Computed values

AlN, zinc–titanium defect pair (ZnAl–TiAl), charge -1, spin 1/2, about Cs symmetry, nucleus: Al with 4 N at 1.84 to 1.90 Å, 3.12 Å from the atom with the most spin, mean of 2 alike
functional: HSE06
remark: the isotropic part lacks core polarization
²⁷Al principal hyperfine constant Aii (smallest in magnitude): 5.20 MHz
principal ²⁷Al hyperfine coupling of second-largest magnitude: 5.35 MHz
largest-magnitude principal value of the ²⁷Al hyperfine tensor: 7.88 MHz

alpha-Al2O3 (R-3c, rhombohedral), gold at an interstitial site (Au_i), charge 0, spin 1/2, about C1 symmetry, nucleus: Al with 5 O at 1.77 to 1.99 Å, 2.41 Å from the atom with the most spin
functional: HSE06
remark: this charge is never the stable one; the isotropic part lacks core polarization
²⁷Al principal hyperfine constant Aii (smallest in magnitude): 64.2 MHz
principal ²⁷Al hyperfine coupling of second-largest magnitude: 64.4 MHz
largest-magnitude principal value of the ²⁷Al hyperfine tensor: 77.9 MHz